formula; case; method; remark; Bader charge of Mo (with the core hole, counting its charge) [e]
half-monolayer (2×1) phase of O in triply coordinated sites on Mo(110); "surface Mo atom (bonded to 2 O and 10 Mo, and to Cl of the adsorbate; 1.1 Å below the adsorbate-free surface's top heavy atom; one of 2 alike) beside intact adsorbed WCl5, adsorbed at an areal density of 0.89/nm²"; r2SCAN on r2SCAN+rVV10 geometries; "partly dissociated, with a bond stretched by over 18%; at best metastable, as a reacted form is lower; may include a change of magnetic state"; 0.23